Simulation summary

[r²SCAN+D3(BJ)] ZrCl2Br2 (space group P2/c, no. 13): density = 3.521 g cm⁻³, mean nearest-neighbour (NN) spacing = 2.484 Å, lattice constant a = 6.320 Å, lattice parameter b = 7.958 Å, lattice constant c = 6.218 Å, cell angle beta (conventional cell) = 103.8 deg
[HSE06+D3] In2AlGa3Se6 (space group Cm, no. 8): density = 4.829 g cm⁻³, mean nearest-neighbour (NN) spacing = 2.475 Å, lattice constant a = 17.22 Å, lattice parameter b = 3.836 Å, lattice constant c = 10.22 Å, cell angle beta (conventional cell) = 106.8 deg
[r²SCAN] Y7In2Se3 (space group C2/m, no. 12): density = 5.529 g cm⁻³, mean nearest-neighbour (NN) spacing = 2.927 Å, lattice constant a = 6.665 Å, lattice parameter b = 11.54 Å, lattice constant c = 8.792 Å, cell angle beta (conventional cell) = 104.6 deg
[GGA-PBEsol] PuOI (space group P4/nmm, no. 129): density = 8.965 g cm⁻³, mean nearest-neighbour (NN) spacing = 2.635 Å, average bond length from I to its 18 closest atoms = 3.875 Å [experiment: density = 8.46 g/cm³ (tetragonal, PbFCl type)]
[r²SCAN] InGa2P2Sb (space group Cm): density = 4.928 g cm⁻³, mean nearest-neighbour (NN) spacing = 2.450 Å, lattice constant a = 15.40 Å, lattice parameter b = 4.085 Å, lattice constant c = 9.752 Å, cell angle beta (conventional cell) = 105.7 deg
[GGA-PBEsol] BaSrIn2P2 (space group Imma): density = 4.818 g cm⁻³, mean nearest-neighbour (NN) spacing = 2.673 Å, lattice constant a = 6.196 Å, lattice parameter b = 6.228 Å, lattice constant c = 18.45 Å, average bond length from Sr to its 5 closest atoms = 3.099 Å
[r²SCAN] Ta3NbMn2In2 (space group I4/mmm): density = 11.93 g cm⁻³, mean nearest-neighbour (NN) spacing = 2.690 Å, lattice constant a = 5.902 Å, lattice constant c = 15.59 Å, average bond length from Nb to its 4 closest atoms = 2.620 Å, average bond length from Ta to its 4 closest atoms = 2.604 Å
[r²SCAN+rVV10] PtTa2Te3Se3 (space group Cm): density = 8.710 g cm⁻³, mean nearest-neighbour (NN) spacing = 2.591 Å, lattice constant a = 13.31 Å, lattice parameter b = 3.479 Å, lattice constant c = 11.01 Å, cell angle beta (conventional cell) = 118.3 deg
[r²SCAN] Y2Ag2SeSTe2 (space group Cm): density = 5.942 g cm⁻³, mean nearest-neighbour (NN) spacing = 2.792 Å, average bond length from Se to its 7 closest atoms = 3.037 Å, average bond length from S to its 7 closest atoms = 3.038 Å
[r²SCAN] ScMnNi3Cu3 (space group R3, no. 146): density = 7.578 g cm⁻³, mean nearest-neighbour (NN) spacing = 2.401 Å, average bond length from Sc to its 12 closest atoms = 2.674 Å, average bond length from Mn to its 12 closest atoms = 2.647 Å
[r²SCAN] TiSiO4 (space group I41md, no. 109): density = 4.254 g cm⁻³, mean nearest-neighbour (NN) spacing = 1.788 Å, lattice constant a = 6.183 Å, lattice constant c = 5.715 Å, average bond length from Ti to its 6 closest atoms = 1.943 Å, average bond length from Si to its 6 closest atoms = 1.810 Å
[r²SCAN] Mo8Co5Ir3 (space group Fmm2, no. 42): density = 12.55 g cm⁻³, mean nearest-neighbour (NN) spacing = 2.619 Å, lattice constant a = 8.666 Å, lattice parameter b = 10.68 Å, lattice constant c = 9.372 Å, average bond length from Ir to its 12 closest atoms = 2.685 Å
[r²SCAN] AgPdZnSi2 (space group C2, no. 5): density = 6.621 g cm⁻³, mean nearest-neighbour (NN) spacing = 2.459 Å, average bond length from Pd to its 9 closest atoms = 2.628 Å, average bond length from Ag to its 9 closest atoms = 2.691 Å
[r²SCAN] Nb2TaMo2W4 (space group C2/m, no. 12): density = 14.54 g cm⁻³, mean nearest-neighbour (NN) spacing = 2.751 Å, lattice constant a = 13.18 Å, lattice parameter b = 4.527 Å, lattice constant c = 5.316 Å, cell angle beta (conventional cell) = 111.2 deg
[GGA-PBEsol] Mn6FeCo3Ge6 (space group P312, no. 149): density = 8.292 g cm⁻³, mean nearest-neighbour (NN) spacing = 2.407 Å, lattice constant a = 6.906 Å, lattice constant c = 4.840 Å, average bond length from Fe to its 8 closest atoms = 2.442 Å, average bond length from Co to its 8 closest atoms = 2.424 Å
[GGA-PBEsol] Eu2ZnCu3Ga4 (space group Cm, no. 8): density = 7.889 g cm⁻³, mean nearest-neighbour (NN) spacing = 2.575 Å, average bond length from Cu to its 4 closest atoms = 2.443 Å, average bond length from Zn to its 4 closest atoms = 2.518 Å
[r²SCAN] HfFe4Ni (space group F-43m): density = 9.713 g cm⁻³, mean nearest-neighbour (NN) spacing = 2.542 Å, lattice constant a = 6.804 Å, average bond length from Fe to its 6 closest atoms = 2.405 Å, average bond length from Ni to its 6 closest atoms = 2.820 Å
[GGA-PBEsol] Pd2Sn2Te5Se3 (space group P1, no. 1): density = 6.990 g cm⁻³, mean nearest-neighbour (NN) spacing = 2.679 Å, lattice constant a = 6.563 Å, lattice parameter b = 6.776 Å, lattice constant c = 7.099 Å, average bond length from Se to its 2 closest atoms = 2.634 Å
[HSE] Ba2PbCaSe3S (space group P1, no. 1): density = 5.259 g cm⁻³, mean nearest-neighbour (NN) spacing = 3.065 Å, lattice constant a = 8.882 Å, lattice parameter b = 8.883 Å, lattice constant c = 8.910 Å, average bond length from Pb to its 6 closest atoms = 3.098 Å
[r²SCAN] Ba4Sr8MgIn3 (space group I4mm, no. 107): density = 3.514 g cm⁻³, mean nearest-neighbour (NN) spacing = 3.711 Å, lattice constant a = 8.478 Å, lattice constant c = 21.29 Å, average bond length from Mg to its 8 closest atoms = 3.649 Å, average bond length from In to its 8 closest atoms = 3.582 Å
[r²SCAN] NbVW2O10 (space group C2, no. 5): density = 6.643 g cm⁻³, mean nearest-neighbour (NN) spacing = 1.869 Å, lattice constant a = 8.392 Å, lattice parameter b = 6.103 Å, lattice constant c = 7.353 Å, cell angle beta (conventional cell) = 116.9 deg
[r²SCAN] CsKAg2F6 (space group I422, no. 97): density = 4.975 g cm⁻³, mean nearest-neighbour (NN) spacing = 2.327 Å, lattice constant a = 6.204 Å, lattice constant c = 8.702 Å, average bond length from Cs to its 12 closest atoms = 3.094 Å, average bond length from K to its 12 closest atoms = 3.094 Å
[GGA-PBEsol] MgHg2Hf3Ti3Ag3 (space group Cmm2): density = 10.61 g cm⁻³, mean nearest-neighbour (NN) spacing = 2.875 Å, lattice constant a = 4.293 Å, lattice parameter b = 12.95 Å, lattice constant c = 8.041 Å, average bond length from Mg to its 12 closest atoms = 2.969 Å
[HSE] Sr3AlGaAs4 (space group C2): density = 4.501 g cm⁻³, mean nearest-neighbour (NN) spacing = 2.681 Å, lattice constant a = 13.57 Å, lattice parameter b = 10.50 Å, lattice constant c = 6.830 Å, cell angle beta (conventional cell) = 90.17 deg
[HSE] K2PbGe2Se4 (space group C2/m, no. 12): density = 4.807 g cm⁻³, mean nearest-neighbour (NN) spacing = 2.755 Å, lattice constant a = 17.18 Å, lattice parameter b = 3.992 Å, lattice constant c = 8.516 Å, cell angle beta (conventional cell) = 118.0 deg
[r²SCAN] Ta2Nb3Pt (space group Cmmm): density = 13.27 g cm⁻³, mean nearest-neighbour (NN) spacing = 2.795 Å, lattice constant a = 4.628 Å, lattice parameter b = 13.52 Å, lattice constant c = 3.344 Å, average bond length from Nb to its 8 closest atoms = 2.830 Å
[r²SCAN] Ag4Co3IrTe8 (space group R-3m, no. 166): density = 7.354 g cm⁻³, mean nearest-neighbour (NN) spacing = 2.597 Å, lattice constant a = 7.727 Å, lattice constant c = 23.86 Å, average bond length from Ir to its 6 closest atoms = 2.638 Å, average bond length from Co to its 6 closest atoms = 2.570 Å
[r²SCAN] cotunnite-type ZrO2 (space group Pnma, no. 62): density = 6.736 g cm⁻³, mean nearest-neighbour (NN) spacing = 2.152 Å, lattice constant a = 5.581 Å, lattice parameter b = 3.349 Å, lattice constant c = 6.500 Å, average bond length from Zr to its 9 closest atoms = 2.280 Å [experiment: ZrO2 (phase not stated): density = 5.76 g/cm³]
[GGA-PBEsol] Rb2KV3Cl18 (space group Imm2, no. 44): density = 2.440 g cm⁻³, mean nearest-neighbour (NN) spacing = 2.396 Å, lattice constant a = 6.881 Å, lattice parameter b = 20.55 Å, lattice constant c = 9.636 Å, average bond length from K to its 12 closest atoms = 3.391 Å
[HSE] Ba4AgAuO4F2 (space group C2/m, no. 12): density = 5.804 g cm⁻³, mean nearest-neighbour (NN) spacing = 2.344 Å, lattice constant a = 18.14 Å, lattice parameter b = 4.194 Å, lattice constant c = 7.255 Å, cell angle beta (conventional cell) = 97.59 deg
[r²SCAN] Zr2Nb2Ta4SiGe3 (space group I4mm): density = 10.42 g cm⁻³, mean nearest-neighbour (NN) spacing = 2.717 Å, lattice constant a = 5.370 Å, lattice constant c = 14.79 Å, average bond length from Ge to its 9 closest atoms = 2.764 Å, average bond length from Si to its 9 closest atoms = 2.736 Å
[r²SCAN] Cd2Mg3HgZn2S8 (space group C2, no. 5): density = 4.024 g cm⁻³, mean nearest-neighbour (NN) spacing = 2.401 Å, lattice constant a = 8.036 Å, lattice parameter b = 11.32 Å, lattice constant c = 8.037 Å, cell angle beta (conventional cell) = 90.02 deg